Computed values

DFT-PBEsol predicts that orthorhombic YGaH (space group Cmcm) has a resistivity of a square wire of width 8 nm at 300 K of 33.1 micro-ohm cm.
DFT-PBEsol gives L12 MgAg3 (space group Pm-3m) a resistivity of a square wire of width 8 nm at 300 K of 12.6 micro-ohm cm.
DFT-PBEsol predicts that rock salt ScP (space group Fm-3m) has a resistivity of a square wire of width 8 nm at 300 K of 42.8 micro-ohm cm.
DFT-PBEsol predicts that NaYPt2As2 (space group P63/mmc) has a resistivity of a square wire of width 8 nm at 300 K of 49.2 micro-ohm cm.
DFT-PBEsol predicts that orthorhombic TiB (space group Cmcm) has a resistivity of a square wire of width 8 nm at 300 K of 13.0 micro-ohm cm.
DFT-PBEsol predicts that trigonal CaScNb2N4 (space group P-3m1) has a resistivity of a square wire of width 8 nm at 300 K of 56.7 micro-ohm cm.
DFT-PBEsol gives orthorhombic PtGa (space group Pnma) a resistivity of a square wire of width 8 nm at 300 K of 17.2 micro-ohm cm.
DFT-PBEsol gives CaZn2 (space group Imma) a resistivity of a square wire of width 8 nm at 300 K of 35.0 micro-ohm cm.